Task: estimate the LDA on rescaled PBEsol geometries result for the (1 1 -1)-oriented surface of Si2 W1 (C11b structure, unreconstructed, vicinal to (110), third lowest-energy edge termination in PBEsol at midway chemical potentials, whose least coordinated atom is W with 5 neighbours, with 1 fewer Si atom per period than the crystal and its terraces would have) (remark: not checked against measurements).
Answer: work function 4.2 eV

Task: estimate the LDA on rescaled PBEsol geometries result for a (6-1-50)-oriented surface of hexagonal Ru (space group P6<sub>3</sub>/mmc, #194) (non-reconstructed, misoriented from (10-10), terraces capped by a narrowly spaced plane pair, energetically preferred edge termination at the PBEsol level, its lowest-coordination site being Ru with 7 nearest neighbors) (remark: not checked against measurements).
Answer: work function 5.0 eV
As measured, Ru (hcp, P63/mmc) has a work function of 4.52 eV (photoelectric).

Q: What does RPBE give for Cu(100) with one in four surface atoms substituted by Co (remark: the added element's arrangement is assumed)?
A: The work function is 4.3 eV.

Q: What does RPBE give for I-modified Co(0001) (adatom coverage 0.25 ML) (remark: the added element's arrangement is assumed)?
A: The work function is 4.4 eV.

Q: What does r2SCAN+rVV10//rev-vdW-DF2 give for a (201)-oriented surface of orthorhombic Pt1 Si1 (space group Pnma, #62) (outer planes as cut: Pt/Si/Pt/Pt at depths of 0.0/0.2/0.3/1.3 Å, axes: 5.7 × 3.6 × 6.0 Å) (remark: not checked against measurements)?
A: The work function is 5.2 eV.
Experiment gives Pt1 Si1 (Pnma) a work function of 5.4 eV (approximate mid-value of reported values).

Q: What does RPBE on rescaled PBEsol geometries give for a (100)-oriented surface of cubic Rh (space group Fm-3m, #225) (reconstruction not included) (remark: not checked against measurements)?
A: The work function is 4.9 eV.
Experimentally, it has a work function of 5.3 eV (single crystal, (100) face, recommended from several methods).

Q: What does optB88-vdW//rev-vdW-DF2 give for a (111)-oriented surface of orthorhombic Rh2 Si1 (space group Pnma, #62) (outer planes as cut: Si/Rh/Rh/Rh at depths of 0.0/0.6/0.8/1.0 Å, axes: 5.5 × 3.9 × 7.4 Å) (remark: not checked against measurements)?
A: The work function is 5.0 eV.

Q: What does DFT (PBEsol) give for Mo(110) with one in four surface atoms substituted by Sn (remark: the added element's arrangement is assumed)?
A: The work function is 4.5 eV.

Q: What does r2SCAN+rVV10 on rescaled PBEsol geometries give for the (5 -1 1) surface of Al (space group Fm-3m) (unreconstructed, vicinal to (100)) (remark: not checked against measurements)?
A: The work function is 4.3 eV.

Task: estimate the LDA on rescaled PBEsol geometries result for the (2 1 -1)-oriented surface of Mo1 Si2 (C11b structure, unreconstructed, vicinal to (110), lowest-energy edge termination in PBEsol at midway chemical potentials, whose least coordinated atom is Si with 5 neighbours, stoichiometric) (remark: not checked against measurements).
Answer: work function 4.7 eV

Task: estimate the RPBE on rescaled PBEsol geometries result for a (331)-oriented surface of cubic N1 Ti1 (space group Fm-3m, #225) (unreconstructed stepped surface with N-terminated (111) terraces, edge termination favoured by PBEsol at midpoint chemical potentials, minimum coordination number 3 (on N), N-deficient by 0.67 atoms per period vs. bulk and terraces) (remark: not checked against measurements).
Answer: work function 4.0 eV
Experiment gives N1 Ti1 (Fm-3m) a work function of 4.5 eV.

Task: estimate the DFT (PBEsol) result for the (5 -1 1) surface of RuAl (space group Pm-3m) (unreconstructed, vicinal to Al-ended (100), third lowest-energy edge termination in PBEsol at midway chemical potentials, whose least coordinated atom is Al with 7 neighbours, with 1 fewer Al atom per period than the crystal and its terraces would have) (remark: not checked against measurements).
Answer: work function 4.0 eV

Q: What does rev-vdW-DF2 give for a (112)-oriented surface of tetragonal Al2 Cu1 (space group I4/mcm, #140) (outer planes as cut: Al/Al/Al2Cu2/Al at depths of 0.0/0.8/1.4/2.1 Å, axes: 6.0 × 6.0 × 4.9 Å) (remark: not checked against measurements)?
A: The work function is 4.3 eV.